SOGGA gives the Fe4Pd4Ni(001) surface [I4/mmm] (7.2 Å thick) a density of states N(E) averaged over approximately EF ± 0.2 eV of 1.034 states/eV per atom and a largest local spin magnetic moment μ_spin of 3.028 Bohr magnetons.
HISS gives a (111) film of CmPd3 (about 7 Å thick) (remark: not the ground state) a density of states N(E) averaged over approximately EF ± 0.2 eV of 0.218 states/eV per atom, a DOS spin polarization near EF of 14.53 % and a largest local spin magnetic moment μ_spin of 6.868 Bohr magnetons.
r2SCAN+SOC predicts that the (100) surface of CaZnPtGe2 [I-4m2] (4.2 Å film) (remark: doubtful) has a density of states N(E) averaged over approximately EF ± 0.2 eV of 0.355 states/eV per atom.
HISS+SOC gives a (100) thin film of SrPd2Si2 (~8 Å thick, outermost Pd replaced by Zn) a density of states N(E) averaged over approximately EF ± 0.2 eV of 0.261 states/eV per atom.
BLYP predicts that the Hf4SiP(101) surface [P4/mcc] (6.0 Å thick) has a density of states N(E) averaged over approximately EF ± 0.2 eV of 0.827 states/eV per atom.
DFT-r2SCAN predicts that a (010) thin film of La3RuSn (thickness t ≈ 7 Å (ordered-cell indices), Lu substitution at the outermost La sites) has a density of states N(E) averaged over approximately EF ± 0.2 eV of 0.943 states/eV per atom.
DFT-PBEsol gives LaZnSi [I41md] a density of states N(E) averaged over approximately EF ± 0.2 eV of 0.746 states/eV per atom, a Hill-averaged shear modulus GH of 58.84 GPa, an E_Hill of 142.6 GPa, an elastic stiffness c11 of 143.3 GPa, an elastic stiffness c12 of 50.84 GPa and an elastic stiffness c13 of 44.81 GPa.
DFT-r2SCAN gives the (10-10) surface of La6AlTe2 [P-62m] (14.9 Å film) a density of states N(E) averaged over approximately EF ± 0.2 eV of 1.237 states/eV per atom.
DFT-PBEsol predicts that UCu2P2 [P-3m1] (remark: doubtful) has a density of states N(E) averaged over approximately EF ± 0.2 eV of 0.861 states/eV per atom.
DFT-HSE06 predicts that a (010) thin film of Ni2SnSb (thickness t ≈ 10 Å (ordered-cell indices), Au substitution at the outermost Sn sites) has a density of states N(E) averaged over approximately EF ± 0.2 eV of 0.461 states/eV per atom.
DFT-r2SCAN gives a (110) thin film of PdAu8 (slab thickness ca. 12 Å, Miller indices {100} in the underlying cubic lattice, Li substitution at the outermost Au positions) a density of states N(E) averaged over approximately EF ± 0.2 eV of 0.291 states/eV per atom.
EV93 gives the La3NiSi3(010) surface [Imm2] (8.7 Å thick) a density of states N(E) averaged over approximately EF ± 0.2 eV of 1.030 states/eV per atom.
BEEF-vdW gives Sc3FeGa3Sn2 [P-62m] a density of states N(E) averaged over approximately EF ± 0.2 eV of 0.324 states/eV per atom.
optPBE-vdW predicts that the (100) surface of Ca3Pd [Pnma] (7.7 Å film) (remark: doubtful) has a density of states N(E) averaged over approximately EF ± 0.2 eV of 0.828 states/eV per atom.
r2SCAN+rVV10 predicts that the WCo2Al(110) surface [P4/mmm] (5.7 Å thick) has a density of states N(E) averaged over approximately EF ± 0.2 eV of 0.850 states/eV per atom.
DFT-PBEsol gives the Hf2PtGa2(001) surface [C2/m] (8.6 Å thick) a density of states N(E) averaged over approximately EF ± 0.2 eV of 0.652 states/eV per atom.